| Crystal | Theory | Remark | Result |
|---|---|---|---|
| FeWB amorphous alloy (atomic ratio Fe:W:B = 64:8:28) | DFT-r2SCAN | a learned potential made the glass | harmonic lattice specific heat C_V at 100 K 0.190 J g⁻¹ K⁻¹; harmonic lattice specific heat C_V at 150 K 0.274 J g⁻¹ K⁻¹; harmonic lattice specific heat C_V at 200 K 0.328 J g⁻¹ K⁻¹; harmonic lattice specific heat C_V at 250 K 0.364 J g⁻¹ K⁻¹; harmonic lattice specific heat C_V at 300 K 0.388 J g⁻¹ K⁻¹; harmonic lattice specific heat C_V at 400 K 0.418 J g⁻¹ K⁻¹ |
| FeHfB amorphous alloy (atomic ratio Fe:Hf:B = 78:8:14) | DFT-r2SCAN | a learned potential made the glass | harmonic lattice specific heat C_V at 100 K 0.204 J g⁻¹ K⁻¹; harmonic lattice specific heat C_V at 150 K 0.282 J g⁻¹ K⁻¹; harmonic lattice specific heat C_V at 200 K 0.326 J g⁻¹ K⁻¹; harmonic lattice specific heat C_V at 250 K 0.353 J g⁻¹ K⁻¹; harmonic lattice specific heat C_V at 300 K 0.370 J g⁻¹ K⁻¹; harmonic lattice specific heat C_V at 400 K 0.390 J g⁻¹ K⁻¹ |
| a-Ta21.3Si7.2Al1.5O70 | r²SCAN+rVV10 | a learned potential made the glass | harmonic lattice specific heat C_V at 500 K 0.408 J g⁻¹ K⁻¹; harmonic lattice specific heat C_V at 600 K 0.426 J g⁻¹ K⁻¹ |
| amorphous Zr63Zn37 oxide | r²SCAN+rVV10 | a learned potential made the glass | harmonic lattice specific heat C_V at 500 K 0.550 J g⁻¹ K⁻¹; harmonic lattice specific heat C_V at 600 K 0.567 J g⁻¹ K⁻¹ |
| silicon yttrium aluminum oxynitride glass (Si<sub>0.72</sub>Y<sub>0.21</sub>Al<sub>0.07</sub>O<sub>0.744</sub>N<sub>0.744</sub>) | r²SCAN+rVV10 | a learned potential made the glass | harmonic lattice specific heat C_V at 100 K 0.194 J g⁻¹ K⁻¹; harmonic lattice specific heat C_V at 150 K 0.322 J g⁻¹ K⁻¹; harmonic lattice specific heat C_V at 200 K 0.432 J g⁻¹ K⁻¹; harmonic lattice specific heat C_V at 250 K 0.526 J g⁻¹ K⁻¹; harmonic lattice specific heat C_V at 300 K 0.602 J g⁻¹ K⁻¹; harmonic lattice specific heat C_V at 400 K 0.716 J g⁻¹ K⁻¹ |
| a-Hf24.2Al16.8O30.1N28.9 | r²SCAN+rVV10 | a learned potential made the glass | harmonic lattice specific heat C_V at 500 K 0.384 J g⁻¹ K⁻¹; harmonic lattice specific heat C_V at 600 K 0.400 J g⁻¹ K⁻¹ |
| a-GeAsTeS (atomic ratio Ge:As:Te:S = 24:15:29:32) | r²SCAN+rVV10 | a learned potential made the glass | harmonic lattice specific heat C_V at 500 K 0.319 J g⁻¹ K⁻¹; harmonic lattice specific heat C_V at 600 K 0.322 J g⁻¹ K⁻¹ |
| a-Zn25.8Mg12.9Al9.1O52.3 | r²SCAN+rVV10 | a learned potential made the glass | harmonic lattice specific heat C_V at 500 K 0.721 J g⁻¹ K⁻¹; harmonic lattice specific heat C_V at 600 K 0.746 J g⁻¹ K⁻¹ |